First-principles data

DFT (PBEsol) gives a 2-atom Sn cluster on Si(100)-(2×1), with one H on each dimer atom (lowest form found, unreacted with the surface) (remark: the same calculation in r2SCAN+rVV10 missed its lab check; rests on an intact structure that is metastable against reacting with the surface; the program warned about an electronic state; the flat form isn't level) a binding energy per atom against free atoms (positive if bound) of 2.20 eV.
r²SCAN on r²SCAN+rVV10 geometries gives a surface O atom (bonded to 2 Hf, and to Mo of the adsorbate; accepting an H bond from O; 0.3 Å below the adsorbate-free surface's top heavy atom) beside the adsorbed product of the step N-H* + MoO2Cl2 → N-MoO2Cl* + HCl on aminated m-HfO2(001) (3.8 μ-NH2 nm⁻², 3.8 μ-OH nm⁻²) (surface concentration Γ = 0.95 nm⁻²) (remark: the surface is metastable, as it has a lower form; the product may have lower forms) a Bader charge of O (ground state) of -1.26 e and a Bader charge of O (with the core hole, counting its charge) of -0.79 e.
PBEsol ΔSCF on r²SCAN+rVV10 geometries gives an N atom (in C10H24N3W; bonded to C and W, and to Mo of the surface) of reacted W(NtBu)2(NMe2)2 (split into C10H24N3W (on Mo) and C2H6N (on Mo)) on pristine molybdenum (110) substrate (surface concentration Γ = 0.65 nm⁻²) (remark: not checked against measurements; other products may be lower) a core-level N 1s binding-energy shift (relative to N bonded to C and W in gaseous W(NtBu)2(NMe2)2, after adding the adsorbate-free surface's work function) of -0.01 eV.
DFT (r2SCAN) gives a Ga atom (bonded to 4 O; 3.82 Å from the defect) (the higher in shift of 2 such) at interstitial H (charge -1; as a hydroxyl; nearest metals Ga at 2.6 Å, Ga at 2.7 Å, In at 2.7 Å, In at 2.8 Å and In at 3.2 Å) in a-In–Ga–Zn–O with cation ratio In:Ga:Zn = 3:1:1 (remark: not checked against measurements; a learned potential made the glass; metals trap two of the electrons, and in HSE06 such forms are almost never as stable as charge +1; without the cell's charged background, about 0.2 eV higher per unit of positive charge; with the core hole its sign may differ) an initial-state Ga 1s binding-energy shift (relative to its element's mean in the defect-free film) of 0.06 eV and an initial-state Ga 1s binding-energy shift (relative to the same atom without the defect) of -0.12 eV.